First-principles data

r2SCAN gives Br4 Cd1 Na2 (space group Cmmm) (-2.25% uniaxial deformation along [001], cell otherwise fixed) a median optical excitation energy of 8.886 eV, an E(ε) − E(0) of 2.154 meV atom⁻¹ and a uniaxial tensile stress (negative in compression) of -0.948 GPa.
PBEsol gives Bi1 Cs4 O5 Sb1 (space group Cm) a median optical excitation energy of 6.902 eV.
LDA predicts that I1 O6 Sc1 Si1 (space group P312) has a median optical excitation energy of 4.744 eV.
r2SCAN gives Mg4HgSe5 (space group R-3m) (on the lattice of Mg4HgS5) a median optical excitation energy of 6.069 eV.
HLE17 predicts that H4 Si1 (space group I-43m) has a median optical excitation energy of 10.40 eV.
LDA predicts that B8 BaO ((11-20)-plane biaxial strain: -0.8%) has a median optical excitation energy of 7.183 eV, an E(ε) − E(0) of 1.109 meV atom⁻¹ and a mean in-plane stress (negative in compression) of -1.137 GPa.
mBJ gives Co1 P1 S1 (space group Pca2₁) a median optical excitation energy of 3.933 eV.
TPSS gives Hf1 Pt1 S3 Te1 (space group P3m1) (uniaxial strain ∥ [0001]: +3%) a median optical excitation energy of 2.814 eV.
OFR2 predicts that Ca1 O6 Pb2 Ti1 (space group F-43m) has a median optical excitation energy of 5.427 eV.
r2SCAN predicts that double perovskite Sr₂AlTaO₆ (space group Fm-3m) (+1.5% biaxial (110) strain at constant perpendicular cell length) has a median optical excitation energy of 9.471 eV, an E(ε) − E(0) of 6.907 meV atom⁻¹ and a mean in-plane stress (negative in compression) of 6.403 GPa.
r2SCAN predicts that akimotoite (MgSiO3) (space group R-3) (+3% biaxial strain in the (11-20) plane, other dimensions held) has a median optical excitation energy of 13.62 eV, an E(ε) − E(0) of 21.96 meV atom⁻¹ and a mean in-plane stress (negative in compression) of 12.97 GPa.
HSE06+BSE predicts that ordered Ga₀.₅Al₀.₅Se (space group P-6m2) ((0001)-plane biaxial strain: -3%) has a median optical excitation energy of 5.191 eV.
PBEsol predicts that ordered AgCNTe₀.₇₅S₀.₂₅ (space group Pm) ((001)-plane biaxial strain: +4.5%) has a median optical excitation energy of 5.047 eV, an E(ε) − E(0) of 8.145 meV atom⁻¹ and a mean in-plane stress (negative in compression) of 1.153 GPa.
r2SCAN gives Mg2 N3 P1 (space group Cmce) a median optical excitation energy of 9.475 eV.
r2SCAN predicts that Bi6 O8 Se1 (space group R-3) (lattice parameters set to Bi₆O₈S values) has a median optical excitation energy of 5.227 eV.
PBEsol predicts that Al4 N3 P1 (space group Cm) (lattice parameters set to Ga₄N₃P values) has a median optical excitation energy of 6.098 eV.